Simulation summary

| Formula | Space group | System | Theory | Remark | E − E(R3m, form 1) [meV/atom] |
|---|---|---|---|---|---|
| 4H-ZnS | P63mc | started as P63mc | r2SCAN | doubtful: it includes the strain energy of another functional's geometry | 0.67 |